Within r²SCAN on HSE06 geometries, a manganese–boron defect pair (Mn(Ga)–B(Ga)) in wurtzite GaN (charge +2, spin 1, about Cs symmetry, nucleus: Mn with 4 N at 1.69 to 1.85 Å, part of the defect and with the most spin) (remark: not checked against measurements) is found to have a nuclear quadrupole coupling constant of ⁵⁵Mn of 18.7 MHz.